monoclinic ordered Zr₀.₅Ti₀.₅NbN₂ (space group #12); DFT (PBE); shortest center-to-vertex distance in the Ti coordination polyhedron 2.142 Å; maximum first-shell Ti–neighbour separation r_max 2.228 Å
Pb3Ti2SnO9 (space group Pm); DFT (PBEsol); shortest center-to-vertex distance in the Ti coordination polyhedron 1.781 Å; maximum first-shell Ti–neighbour separation r_max 2.242 Å
monoclinic Ti₃NiSi₄ (space group #6); DFT (PBE); shortest center-to-vertex distance in the Ti coordination polyhedron 2.497 Å; maximum first-shell Ti–neighbour separation r_max 3.317 Å
monoclinic TiNbN₂ (space group #10); DFT (LDA); shortest center-to-vertex distance in the Ti coordination polyhedron 2.076 Å; maximum first-shell Ti–neighbour separation r_max 2.152 Å